DFT results

Ni4In2SnBi5 (P-42m) by GGA-PBEsol → formation energy -0.01 eV/atom
BaPb4Te5 (Immm) by HSE → formation energy -0.77 eV/atom
ScCo2Mg (Cmcm) by HSE → formation energy 0.13 eV/atom
BaFe2P2O8 (R-3) by r²SCAN → formation energy -2.45 eV/atom
TiCu2Ga (Fm-3m) by mBEEF (remark: doubtful: it includes the strain energy of another functional's geometry) → formation energy -0.32 eV/atom
Hf2Nb3TiC6 (C2/m) by HSE (remark: doubtful: it includes the strain energy of another functional's geometry) → formation energy -0.88 eV/atom
BaCo2B2 (I4/mmm) by mBEEF (remark: doubtful: it includes the strain energy of another functional's geometry) → formation energy -0.18 eV/atom
TaWS2Te2 (P-6m2) by rVV10 → formation energy -0.55 eV/atom
IrRhZnAl (P-43m) by MACE-MPA-0 (machine-learned potential) → formation energy -0.69 eV/atom
ordered Hf0.5Ti0.5Rh3In2 (Amm2) by r²SCAN → formation energy -0.70 eV/atom
V5Cr3 (P4/mmm) by r²SCAN → formation energy 0.03 eV/atom
RbIn3 (I-4m2) by HSE (remark: doubtful: it includes the strain energy of another functional's geometry) → formation energy -0.17 eV/atom
CaScSe2 (P4/mmm) by r2SCAN+rVV10 (remark: doubtful: it includes the strain energy of another functional's geometry) → formation energy -2.00 eV/atom
Au5In (P2/m) by r2SCAN+D3(BJ)+SOC (remark: doubtful: it includes the strain energy of another functional's geometry) → formation energy -0.09 eV/atom
Pt2PdIn4 (R-3m) by GGA-PBEsol → formation energy -0.42 eV/atom
ordered CsCu3STe0.5Se0.5 (Cm) by DFT-LDA (remark: doubtful: it includes the strain energy of another functional's geometry) → formation energy -0.30 eV/atom
SrCa2Al (P4/mmm) by SevenNet-0 (machine-learned potential) → formation energy -0.06 eV/atom
Co7Pd2Ni (P3m1) by DFT-LDA (remark: doubtful: it includes the strain energy of another functional's geometry) → formation energy 0.10 eV/atom
Sr5Ta3SbO15 (P3m1) by MACE-MPA-0 (machine-learned potential) → formation energy -2.96 eV/atom
Ca2YAg (P4mm) by GGA-PBEsol → formation energy -0.12 eV/atom
RbNa2Au3Sb2 (R-3m) by DFT-LDA → formation energy -0.37 eV/atom
HfAgZn (P-62m) by HSE (remark: doubtful: it includes the strain energy of another functional's geometry) → formation energy -0.01 eV/atom
KBS2 (R-3c) by PBEsol+D3(BJ) (remark: doubtful: it includes the strain energy of another functional's geometry) → formation energy -1.01 eV/atom
Ti2Rh3 (I4/mmm) by GGA-PBEsol → formation energy -0.69 eV/atom